Simulation summary

Calculations on ScZnSb₂ [Cm] with DFT (r2SCAN) yield a mean Bader charge (Sc) of 1.50 e, a mean Bader charge (Zn) of 0.09 e and a mean Bader charge (Sb) of -0.80 e.
With DFT (r2SCAN), we obtain for Ca₂Cu₃Si [R-3m] a mean Bader charge (Ca) of 1.29 e, a mean Bader charge (Cu) of -0.60 e and a mean Bader charge (Si) of -0.78 e.